Compound & Symmetry & Case & Method & Remark & Result \\
\hline
Li2TeI6 & R-3 & - & r2SCAN+rVV10+SOC & - & conduction-band effective mass 1.84 m₀ \\
Cs2Zn3S4 & Ibam, no. 72 & neutral vacant sulfur site, 36-atom supercell, elemental reference states & HSE06 & doubtful: it includes the strain energy of another functional's geometry & formation energy 3.38 eV \\
ZnN6 & C2, no. 5 & nitrogen-site fluorine (site 4 of 8), 2.78% F doping & AM05 & - & M_tot per cell 2 Bohr magnetons; highest spin magnetic moment among all atomic sites 0.926 Bohr magnetons \\
Ti3VTe8 & R-3m, no. 166 & - & HSEsol & - & highest spin magnetic moment among all atomic sites 1.917 Bohr magnetons \\
YAuAgIn & F-43m, no. 216 & (110) slab, 9.7 Å thick film & r2SCAN+rVV10 & - & average DOS within approximately ±0.2 eV of the Fermi level 0.506 states/eV per atom \\
fluorite-type PtSn2 & Fm-3m & Fe substituting for Sn, 1 in 16 & TASK & - & average DOS within approximately ±0.4 eV of the Fermi level 0.299 states/eV per atom; spin polarization near the Fermi level -11.14 %; M_tot per cell 4.058 Bohr magnetons; highest spin magnetic moment among all atomic sites 3.624 Bohr magnetons \\
AgAu7CuSn2 & Cm, no. 8 & - & GGA-PBEsol & doubtful: the cell and its end members may not have kept one structure & E_mix (ref. Au8CuSn2 and Ag8CuSn2, both C2/m) -9.454 meV per atom \\
MgNbPt2 & P4/mmm, no. 123 & - & vdW-DF-cx & - & average DOS within approximately ±0.4 eV of the Fermi level 0.429 states/eV per atom \\
Rh8Co & I4/mmm, no. 139 & (100) slab, 8.0 Å thick film & r²SCAN & not the ground state & specific surface energy 2.51 J m-2 \\
Li2ZnSi & P63/mmc & (0001) surface, 16.3 Å film & rVV10 & - & specific surface energy 0.52 J m-2 \\
tetragonal platinum(II) sulfide & - & sulfur-site silicon, 1 out of 16 & r²SCAN & - & energy of substitution 1.98 eV \\
MoPd5 & P-62m, no. 189 & - & EAM (force field) & - & C44 27.56 GPa; isotropic Poisson ratio (VRH) 0.393; longitudinal sound velocity vl (polycrystalline) 4.350 km/s; transverse sound velocity vt of the polycrystalline aggregate 1.828 km/s; θD from the mean sound velocity 247.6 K \\
CoPt3Ni2 & Cmmm, no. 65 & (010) slab, 17.0 Å thick film & r²SCAN & - & total magnetic moment per atom 0.84 Bohr magnetons per atom \\
SrMg2SnSi & I4mm & - & LDA & without LO-TO splitting & ω_max(Γ) 324 cm-1 \\
Sc5IrNi4 & P4/mmm, no. 123 & (101) slab, 9.2 Å thick film & r²SCAN & - & work function 3.65 eV \\
Co3Si2 & P-3m1, no. 164 & - & GGA-PBEsol & - & average DOS within approximately ±0.4 eV of the Fermi level 0.499 states/eV per atom \\
Ge6SnSe8 & R-3 & sheet, 2 layers & r2SCAN+rVV10 & - & calculated band-gap energy 0.78 eV \\
Ti6In2O & Fm-3m & (111) surface, 4.8 Å film & GGA-PBEsol & - & calculated band-gap energy 0.00 eV \\
YInO3 & Pnma & (100) surface, 5.8 Å film & HISS & - & EA 3.04 eV \\
KIrSe2 & R-3m, no. 166 & - & LAK & doubtful & reciprocal of the direction-averaged inverse hole effective mass 0.866 m₀ \\
SmCo2Ge2 & I4/mmm & (101) surface, 11.0 Å film & GGA-PBEsol & - & calculated band-gap energy 0.00 eV \\
Hf5TiN6 & P2/m, no. 10 & neutral vacant hafnium site (site 3 of 3), 24-atom supercell, elemental reference states & PET-MAD-S 1.6 (machine-learned potential) & - & formation energy 2.20 eV \\
Y4SiGeS2 & I-4m2 & - & GGA-PBEsol & - & ΔHf -1.55 eV atom⁻¹ \\
TiPt2Cu & I4/mmm, no. 139 & (100) slab, 5.8 Å thick film & GGA-PBEsol & - & average DOS within approximately ±0.2 eV of the Fermi level 1.286 states/eV per atom \\